DFT results

Formula  Space group  Theory  Mass density [g/cm^3]  Formation energy with respect to competing phases [meV per atom]  Cohesive energy Ec [eV atom⁻¹]
KNaCaSn  No. 129  DFT-r2SCAN  2.93  -4  2.22